Simulation summary

When Bi substituting for S (next to 4 Cd) in CdHgS2 in P3m1 (1 in 16) is calculated with r²SCAN+D3(BJ)-ATM (remark: doubtful: the moment doesn't fit the electron count, so bands are partly filled on this k-mesh), the theoretical energy gap between occupied and unoccupied states is 0.000 eV.